Simulation summary

Q: What does r2SCAN + T-matrix give for iridium incorporated on the indium sublattice in ZnInGaO4 [R3m, no. 160] (ordered model, neutral) (remark: not checked against measurements; the real, disordered material conducts heat much less well)?
A: The lowest resonant phonon-scattering frequency (sharp or broad, from the scattering phase shifts) is 3.6 THz.

Task: estimate the r2SCAN-D4//ωB97X-D3(BJ) result for the gas-phase dissociative electron attachment e⁻ + CoCp(chd) → Co(chd) + Cp⁻ (chd: 1,3-cyclohexadiene) (remark: not checked against measurements; the double hybrid and the other functionals disagree; a ground state's spin is unsure).
Answer: thermochemical threshold energy at 0 K 2.83 eV

Task: estimate the HSE06 result for Ca on Ga's site next to a vacancy of O in beta-Ga2O3 [C2/m] (charge +2, spin 1/2, on the Ga site with 4 O at a mean 1.84 Å and the O site with 3 Ga at a mean 1.91 Å, about C1 symmetry, nucleus: Ga with 4 O at 1.82 to 1.85 Å, 3.33 Å from the atom with the most spin) (remark: the isotropic part lacks core polarization).
Answer: principal ⁶⁹Ga hyperfine value (smallest in size) -13.1 MHz, principal ⁶⁹Ga hyperfine value (middle in size) -14.4 MHz and principal ⁶⁹Ga hyperfine value (largest in size) -14.5 MHz

Q: What does PBEsol ΔSCF on r2SCAN+rVV10 geometries give for a surface N atom (bonded to 2 Si, and to Si of the adsorbate; 0.2 Å below the adsorbate-free surface's top heavy atom) beside reacted SiH2(NEt2)2 (split into C8H21N2Si (on N and Si) and H (on Si)) on bare β-Si3N4(0001) (coverage 0.67 per nm²) (remark: its lab check passed, but had no case like this; the surface is metastable, as it has a lower form; other products may be lower)?
A: The core-level N 1s binding energy (from the vacuum level of the adsorbate-free surface, calibrated to one measured line) is 403.47 eV and the core-level N 1s binding-energy shift (relative to the substrate's own line) is 0.66 eV.

Task: estimate the r²SCAN result for B on Si's site next to S on O's site in α-quartz SiO2 [P3221] (in its lowest form at each charge) (remark: not checked against measurements).
Answer: transition level above valence band (0/-1) 2.67 eV, pressure coefficient of the transition level's height above the valence band (0/-1) -25 meV/GPa and pressure coefficient of the transition level's depth below the conduction band (0/-1) 118 meV/GPa

Task: estimate the HISS result for O vacancy close to the Ge(001)/GeO2 interface (2.1 Å into the amorphous GeO2 from interface 1, total charge 0, reaction: Ge-Ge + H2O → Ge-OH + H-Ge) (remark: one path at one site in one model; r2SCAN's zero-point terms may not suit the hybrids; not checked against measurements).
Answer: energy of the transition state relative to the neutral site alone and H2O in the gas 2.03 eV

Q: What does DD-PBE0 on HSE06 geometries give for Y on Hf's site next to interstitial H in monoclinic HfO2 [P21/c] (charge -1, spin 1/2, about C1 symmetry, nucleus: Hf with 7 O at 2.07 to 2.25 Å, 3.19 Å from the atom with the most spin) (remark: hardly checked against measurements for such a metal; this charge is never the stable one; the orbital term is left out, and may be large; the isotropic part lacks core polarization)?
A: The isotropic ¹⁷⁷Hf hyperfine coupling a is -17.6 MHz and the axial ¹⁷⁷Hf hyperfine coupling b (A∥ = a + 2b) is 6.02 MHz.

Q: What does RPBE//rev-vdW-DF2 give for the reaction CoCp2* + H* → Co(Cp)* + CpH* on Co(0001) (remark: the path may rise further; a lower path, on which other bonds change too, may exist; an H atom lies under the surface at this top, so a lower path may exist; only an estimate, as no saddle converged)?
A: The activation barrier from the separately adsorbed reactants is 2.15 eV.

Q: What does LAK on r2SCAN geometries give for an O atom (bonded to 1 In and 3 Zn; to 4 Zn without the defect; 3.83 Å from the defect) at an O vacancy holding one H (charge -1; as H on metal; the missing O was bonded to 3 In and 1 Zn; nearest metals Zn at 1.8 Å, In at 1.9 Å, Zn at 2.0 Å, In at 2.8 Å and In at 3.7 Å) in amorphous In-Zn oxide (In:Zn = 1:3) (remark: such values missed their lab check; a learned potential made the glass; it may ionize in a larger cell; metals trap two of the electrons, and in HSE06 such forms are almost never as stable as charge +1; includes a lasting rearrangement of the glass)?
A: The quadrupole coupling C_Q of ¹⁷O is 1.84 MHz.

Task: estimate the ωB97M-V/C-PCM//B3LYP-D4 result for the hydrolytic cleavage of Si(CH3)(OH)2-OH (model cluster for low-k SiOCH) at its Si–O bond with the aid of H3PO4 in aqueous medium (3 further explicit waters, etchant at 1 mol/L, associative path) (remark: this method missed its lab check; the change with temperature is unreliable).
Answer: log10 of the Eyring rate per bond in s⁻¹ (80 °C, 1 mol/L of etchant) -2.2 and log10 of the Eyring rate per bond in s⁻¹ (160 °C, 1 mol/L of etchant) -1.4

Q: What does r2SCAN on r2SCAN+rVV10 geometries give for the reaction Se-Se + H2O → Se-OH + H-Se of one molecule with one Se-Se bond in amorphous As2Se3 (at one 2.46 Å bond picked for a low transition state, with the attacked Se bonded to 1 As and 1 Se, and the leaving Se to 1 As and 1 Se at an angle of 80° to the bond) (remark: not checked against measurements; a learned potential made the glass)?
A: The energy of the molecule beside the bond before it reacts (relative to the free gas and the empty glass) is -0.03 eV.

Q: What does HSE06 on r2SCAN geometries give for an O atom (of a hydroxyl; neighbours Zn at 2.09 Å (which has 3 O), In at 2.33 Å (6 O), In at 2.35 Å (6 O); H at 0.982 Å; 0.98 Å from the defect) at interstitial H (charge -1; as a hydroxyl; nearest metals Zn at 2.4 Å, Zn at 2.6 Å, In at 2.7 Å, In at 2.8 Å and In at 2.8 Å) in amorphous In-Zn oxide (In:Zn = 2:1) (remark: such values missed their lab check; a learned potential made the glass; it may ionize in a larger cell; metals trap two of the electrons, and in HSE06 such forms are almost never as stable as charge +1)?
A: The quadrupole coupling C_Q of ¹⁷O is -5.12 MHz and the field-gradient asymmetry η is 0.38.

Task: estimate the ωB97M-V/C-PCM//B3LYP-D4 result for the nucleophilic cleavage by F⁻ of the Si–N bond in the Si(OH)3-NH2 cluster model of Si3N4 in aqueous media (6 further explicit waters, etchant at 1 mol/L, associative path) (remark: this method missed its lab check).
Answer: Gibbs energy of the reactant complex relative to the separated reactants (25 °C) 15.7 kJ/mol, Gibbs energy of the first transition state relative to the separated reactants (Si-F forms, 25 °C) 43.2 kJ/mol, Gibbs energy of the intermediate relative to the separated reactants (adduct, 25 °C) 8.4 kJ/mol, Gibbs energy of the second transition state relative to the separated reactants (Si-N breaks, 25 °C) 9.2 kJ/mol and Gibbs energy of the product complex relative to the separated reactants (25 °C) -33.2 kJ/mol

Task: estimate the B2GP-PLYP-D3(BJ)//ωB97X-D3(BJ) result for gaseous SbMe2(NiPr2) (name: (diisopropylamido)dimethylantimony) (remark: not checked against measurements; the ion is at best metastable).
Answer: adiabatic ionization energy 6.97 eV, adiabatic electron affinity -0.63 eV and anion vertical detachment energy 0.83 eV

Q: What does B3LYP-D4/C-PCM with 12 explicit outer waters give for [Pb(C4H5O6)(H2O)3]+ (solvent: water) (seesaw, singlet, ligand bound by 1 carboxyl O, protonated at alcohol O ×2 and carboxyl O; ligand, in any protonation state: L-tartrate)?
A: The mean bond length from Pb to the ligand's carboxyl O is 2.442 Å, the mean bond length from Pb to water is 2.533 Å, the number of hydrogen bonds donated to the outer waters is 6 and the number of hydrogen bonds accepted from the outer waters is 4.

Task: estimate the harmonic transition-state theory on RPBE//rev-vdW-DF2 result for the reaction Co(iPr-dad)2* → Co(CH3CH(CH3)NCHCNCH(CH3)CH3)(iPr-dad)* + H* on Co/Si-terminated CoSi(100) precovered with 0.6 iPr-dad per nm² (1.56 nm² cell, iPr-dad: 1,4-diisopropyl-1,4-diazabutadiene) (remark: may be too fast, as any rise to the separated fragments isn't counted; the reactant is unbound in this method, so this means little).
Answer: log10 of the forward rate constant in s⁻¹ (200 °C) 9.3, log10 of the forward rate constant in s⁻¹ (300 °C) 10.0 and log10 of the forward rate constant in s⁻¹ (400 °C) 10.5

Q: What does r2SCAN+rVV10 on rescaled rev-vdW-DF2 geometries give for subsurface interstitial C under the Ni-terminated δ-Ni2Si(100) surface (axes b < a < c, 1.9 C atoms/nm², most stable site up to 2.15 Å deep) (remark: the same calculation in rev-vdW-DF2 missed its lab check on pure metals; the clean slab may be magnetic)?
A: The absorption energy (C taken from gaseous CH4 minus 2 H2, negative if exothermic) is 3.08 eV.

Task: estimate the PBEsol (partly with r2SCAN force constants) + T-matrix and Boltzmann transport result for a substitutional potassium impurity in c-Si (neutral, 1 unpaired electron, K relaxed off the site) (remark: the same calculation in r2SCAN missed its lab check; leaves out scattering by the defect's spin or reorientation; from a small supercell, whose images affect the defect strongly; rough, as an atom is too loosely held to be harmonic; rough, as it relaxed to another structure than r2SCAN's; that move may be an artifact of one k-point; sensitive to a small gap between the defect's levels).
Answer: threshold defect concentration (lowering the lattice thermal conductivity at 300 K by 10%) 1e+18 cm⁻³ and threshold defect concentration (lowering the lattice thermal conductivity at 300 K by 50%) 2.6e+19 cm⁻³

Task: estimate the binary-encounter-Bethe (BEB) theory on G0W0 levels//ωB97X-D3(BJ) result for gaseous LaCl2 (name: lanthanum dichloride) (remark: not checked against measurements).
Answer: peak total electron-impact ionization cross section 13.9 Å² and electron energy at the peak of the ionization cross section 60 eV

Q: What does r2SCAN on HSE06 geometries give for an oxygen–aluminum defect pair (O(C)–Al(C)) in diamond (C) (charge 0, spin 1/2, about Cs symmetry, nucleus: C with 4 C at 1.50 to 1.55 Å, 1.5 Å from the atom with the most spin) (remark: in a test radical the isotropic part was over 25% off the all-electron value)?
A: The isotropic ¹³C hyperfine coupling a is -24.4 MHz and the axial ¹³C hyperfine coupling b (A∥ = a + 2b) is -0.70 MHz.

Task: estimate the TASK on r2SCAN+rVV10 geometries result for wurtzite Al0.75Y0.25N(0001) sandwiched between short-circuited Zr-terminated ZrB2(0001) electrodes (8 cation planes thick, ordered alloy with zigzag chains of the rarer cation, AlB2-type ZrB2 strained to fit the film, abrupt single-domain model) (remark: the same calculation in r2SCAN+rVV10 missed its lab check; the electrode is strained by up to 5.6%; carriers spilled into the film in r2SCAN+rVV10, so barriers and fields reflect a pinned band edge, not the interface; includes any change in the interface's bonding).
Answer: change in the electron barrier on polarization switching (pointing away from the electrode minus toward it) -2.57 eV

Task: estimate the ωB97M-V/SMD//B3LYP-D4 with 12 explicit outer waters and a learned potential's vibrations result for the aqueous conversion of [Hf(C7H3NO4)(OH)2(H2O)2] (pentagonal bipyramidal, singlet, ligand bound by 2 carboxyl O and 1 ring N) to [Hf(C7H3NO4)(OH)2(H2O)3] (dodecahedral, singlet, ligand bound by 2 carboxyl O and 1 ring N) (balanced by liquid water; ligand, in any protonation state: dipicolinate) (remark: not checked against measurements; unsure by about 10 kJ/mol).
Answer: standard Gibbs energy change at 25 °C 25.0 kJ/mol

Task: estimate the rev-vdW-DF2//r2SCAN+rVV10 result for the reaction SiF4(g) → SiF3* + F* (dissociative adsorption; SiF3 goes to the Ge rest atom and F to the Ge adatom) at an adatom and the nearest rest atom (bare Ge and bare Ge) on clean germanium (111) surface with a 2×2 array of adatoms (1.66 nm² cell) (remark: r2SCAN+rVV10 missed its lab check on barriers; a higher saddle may lie on the way).
Answer: activation barrier (from the adsorbed state) 0.70 eV, transition-state energy (relative to the separated reactants) 0.50 eV, reverse barrier 0.38 eV and overall barrier (largest rise from any state to a later one) 0.70 eV

Q: What does ωB97X-D3(BJ) give for the HfF4·HN(CH3)2 adduct preceding gas-phase protolysis to Hf(N(CH3)2)F3 and HF (singlet)?
A: The entropy at 298 K and 1 bar relative to the separated reactants is -154.6 J/(mol K) and the total Hirshfeld charge on the first reactant's atoms is -0.28 e.